Simulation summary

1. BaPtIn2 (Cmcm), r2SCAN structure, axes a < c < b: DFT-HSE06 ballistic conductance per unit area across the (001) plane 0.362 ×10¹⁵ S/m², ballistic conductance per unit area across the (100) plane 0.343 ×10¹⁵ S/m², ballistic conductance per unit area across the (010) plane 0.301 ×10¹⁵ S/m², ballistic conductance per unit area across the (110) plane 0.334 ×10¹⁵ S/m², ballistic conductance per unit area across the (101) plane 0.340 ×10¹⁵ S/m², ballistic conductance per unit area across the (011) plane 0.364 ×10¹⁵ S/m²
2. tetragonal InRuSc2 (#123): DFT-HSE06 (remark: not checked against measurements) ballistic conductance per unit area across the (001) plane 0.451 ×10¹⁵ S/m², ballistic conductance per unit area across the (100) plane 0.282 ×10¹⁵ S/m², ballistic conductance per unit area across the (110) plane 0.322 ×10¹⁵ S/m², ballistic conductance per unit area across the (101) plane 0.354 ×10¹⁵ S/m², ballistic conductance per unit area across the (111) plane 0.359 ×10¹⁵ S/m², ballistic conductance per area, mean over all planes 0.387 ×10¹⁵ S/m²
3. tetragonal ditantalum silicide (#140): DFT-PBEsol (remark: not checked against measurements) ballistic conductance per unit area across the (001) plane 0.481 ×10¹⁵ S/m², ballistic conductance per unit area across the (100) plane 0.396 ×10¹⁵ S/m², ballistic conductance per unit area across the (110) plane 0.396 ×10¹⁵ S/m², ballistic conductance per unit area across the (101) plane 0.455 ×10¹⁵ S/m², ballistic conductance per unit area across the (111) plane 0.453 ×10¹⁵ S/m², ballistic conductance per area, mean over all planes 0.437 ×10¹⁵ S/m²
4. trigonal ditantalum nitride (#164): DFT-r2SCAN (remark: not checked against measurements) ballistic conductance per unit area across the (0001) plane 0.921 ×10¹⁵ S/m², ballistic conductance per unit area across the (10-10) plane 0.706 ×10¹⁵ S/m², ballistic conductance per unit area across the (11-20) plane 0.708 ×10¹⁵ S/m², ballistic conductance per unit area across the (10-11) plane 0.760 ×10¹⁵ S/m², ballistic conductance per area, mean over all planes 0.775 ×10¹⁵ S/m²